Q: What does MS2 give for monoclinic InGaAl2O6 (space group Cm, monoclinic) (remark: doubtful: it includes the strain energy of another functional's geometry)?
A: The ΔE_mix vs. C2/m GaAlO3 and C2/m InAlO3 is 56.77 meV atom⁻¹.